Crystal	Case	Method	Remark	Result
aqueous [Sn(C2H4NO2)2]	distorted pyramidal, with the ion at the apex, singlet, ligand bound by 2 amine N and 2 carboxyl O; ligand, in any protonation state: glycinate	B3LYP-D4/C-PCM with no outer waters	-	largest harmonic vibrational wave number ν̃ 3561 1/cm
reaction CoCp2(g) + 10 HCOOH(g) → Co(s) + 20 CO(g) + 15 H2(g)	-	r2SCAN+rVV10//rev-vdW-DF2	this method missed its lab check, putting depositions too far uphill	reaction energy from total electronic energies 25.08 eV; reaction free energy at 200 °C with each gas at 1 bar 5.24 eV; reaction free energy at 300 °C with each gas at 1 bar 1.92 eV; reaction free energy at 400 °C with each gas at 1 bar -1.42 eV
one P atom on free-standing monolayer h-BN with a four-atom hole (one N and its three neighbours)	-	r2SCAN+rVV10	barely checked against measurements	energy required to remove the atom from its most stable site to the free-atom state 8.45 eV
the reaction Rh(CF3C(O)CC(CF3)O)(CO)2* → Rh(CO)2* + CF3C(O)CC(CF3)O* on Rh(211)	-	harmonic transition-state theory on RPBE//rev-vdW-DF2	the barrier may be too low, as DFT didn't follow the whole path	log10 of the forward rate constant in s⁻¹ at 200 °C 1.9; log10 of the forward rate constant in s⁻¹ at 300 °C 3.8; log10 of the forward rate constant in s⁻¹ at 400 °C 5.2; log10 of the backward rate constant in site⁻¹ s⁻¹ at 300 °C and unit coverages 11.1